Computed values

| crystal | space group | case | functional | combined contribution of all aluminum atoms to the net spin magnetisation [electrons] | combined contribution of all carbon atoms to the net spin magnetisation [electrons] | combined contribution of all calcium atoms to the net spin magnetisation [electrons] | combined contribution of all nitrogen atoms to the net spin magnetisation [electrons] |
|---|---|---|---|---|---|---|---|
| wurtzite AlN | P63mc | C on N's site next to Ca on Al's site, charge -1, spin 1/2, about C3v symmetry | DD-PBE0 on HSE06 geometries | 0.05 | 0.71 | 0.09 | 0.15 |